crystal, space group, case, theory, result
NbAg3S4, P-43m, -, GGA-PBEsol, density 4.337 g cm⁻³; mean NN distance 2.396 angstrom; lattice parameter a 5.930 angstrom; mean bond length between the Ag site and its 4 nearest neighbours 2.500 angstrom
NbB2 (niobium diboride), P6/mmm, lattice fixed to that of ZrB2, GGA-PBEsol, N(E) within ~0.2 eV of E_F 0.415 states/eV per atom; mean Fermi speed 7.271 10⁵ m/s